DFT results

Task: estimate the r2SCAN+SOC result for Ga5BN6 in P3m1.
Answer: volume 10.5 Å³ per atom

Q: What does PBEsol+D3 give for Zn3PbTeSSe2 in Cm?
A: The computed electronic band gap is 1.03 eV.